K2Sn3Te5 in C2/m, (100) surface, 20.4 Å film / SCAN / computed E_gap 0.27 eV
(100) orthorhombic Zn2MgSe2Te surface in Imm2, slab thickness = 8.3 Å / HISS / computed E_gap 3.45 eV